DFT results

Compound & Symmetry & Theory & Density ρ [g/cm3] & Mean NN distance [Å] & Unit-cell edge length a [Å] & Length of lattice vector b [Å] & Lattice constant c [Å] & ∠(a, c) of the conventional cell [degrees] \\
\hline
ordered HgS$_{0.5}$Se$_{0.5}$ & Cm, monoclinic & DFT-r2SCAN & 7.620 & 2.601 & 15.86 & 4.286 & 7.429 & 117.9 \\